Relaxed structures from a DFT study of gaseous Cr(C6H6)(CO)3; name: (benzene)tricarbonylchromium

They can include metastable forms and fragments. An ion may have rearranged or come apart. Learned potentials proposed many of the starting structures.

The neutral form of Cr(C6H6)(CO)3 (9 C, 1 Cr, 6 H and 3 O atoms, singlet), relaxed in ωB97X-D3(BJ):
19
pbc="F F F"
Cr -0.419 -0.423 0.063
C 1.753 -0.241 -0.157
C 1.377 0.317 1.077
C 0.37 1.323 1.126
C -0.247 1.758 -0.06
C 0.135 1.192 -1.31
C 1.128 0.199 -1.358
H 2.492 -1.043 -0.189
H 1.824 -0.052 2.002
H 0.048 1.726 2.087
H -1.048 2.498 -0.018
H -0.375 1.498 -2.225
H 1.388 -0.266 -2.31
C -1.038 -1.1 1.673
O -1.407 -1.504 2.685
C -2.168 -0.308 -0.536
O -3.25 -0.211 -0.915
C -0.323 -2.149 -0.605
O -0.24 -3.215 -1.029

The cation of Cr(C6H6)(CO)3 (9 C, 1 Cr, 6 H and 3 O atoms, charge +1, doublet), relaxed in ωB97X-D3(BJ):
19
pbc="F F F"
Cr -0.623 0.044 -0.2
C 0.743 -1.169 1.181
C 1.254 -1.22 -0.12
C 1.539 -0.012 -0.826
C 1.333 1.227 -0.202
C 0.736 1.279 1.078
C 0.427 0.083 1.764
H 0.515 -2.094 1.716
H 1.432 -2.185 -0.599
H 1.938 -0.054 -1.841
H 1.562 2.152 -0.737
H 0.504 2.245 1.533
H -0.038 0.123 2.751
C -1.086 -0.871 -1.823
O -1.351 -1.413 -2.783
C -2.191 -0.815 0.541
O -3.092 -1.334 0.988
C -1.543 1.559 -0.98
O -2.059 2.454 -1.441

The anion of Cr(C6H6)(CO)3 (9 C, 1 Cr, 6 H and 3 O atoms, charge -1, doublet), relaxed in ωB97X-D3(BJ):
19
pbc="F F F"
Cr -0.467 -0.53 -0.042
C 1.7 -0.215 -0.339
C 1.506 0.228 0.974
C 0.76 1.441 1.26
C -0.192 1.785 0.22
C -0.015 1.358 -1.101
C 0.956 0.354 -1.425
H 2.356 -1.069 -0.531
H 2.034 -0.289 1.781
H 0.519 1.68 2.298
H -1.001 2.49 0.434
H -0.69 1.719 -1.882
H 1.108 0.022 -2.452
C -1.365 -0.757 1.535
O -1.936 -0.904 2.541
C -1.992 -0.701 -1.011
O -2.964 -0.826 -1.647
C -0.23 -2.318 -0.235
O -0.087 -3.469 -0.38
